With PBEsol, we obtain for a neutral Sn-on-Sc antisite (12-fold site) in Sc6Sn2Ge (P31m) (27-atom cell) a density of states N(E) averaged over approximately EF ± 0.4 eV of 1.101 states/eV per atom.
With PBEsol, we obtain for Mn substituting for In (site 1 of 2) in bixbyite In2O3 (Ia-3) (1 in 16) a substitution energy E_sub of 0.50 eV.
Calculations on Cs2PbO2 (P-1) with HSE06 yield a computed lowest direct bandgap of 2.685 eV.
Calculations on a Zn substitutional on In (Zn_In) in CaInCl3 (Cmcm) (1 out of 6) with optPBE-vdW yield a net μ_spin per cell of 1 μB and a maximum local spin moment of 0.375 μB.
With vdW-DF3-opt2, we obtain for Br substituting for N in Al6C3N2 (R-3m) (1 in 8) a computed electronic gap between occupied and empty levels of 0.000 eV.
With PET-OMAD-S (machine-learned potential), we obtain for Ge substituting for Si (site 8 of 10) in SnSi5 (P1) (1 in 30) a substitution energy E_sub of -0.01 eV.
With PBEsol, we obtain for a (010)-oriented slab of BeZnS2 (~12 Å slab cut parallel to {10-10} of the hexagonal parent structure, with Se occupying the outermost S sites) an E_vac − E_CBM of 3.02 eV.
Calculations on a neutral Mn-on-Y antisite in Y2CrMnO6 (P21/c) (40-atom cell) with HSEsol (remark: not the ground state) yield a net μ_spin per cell of 32 μB and a maximum local spin moment of 4.366 μB.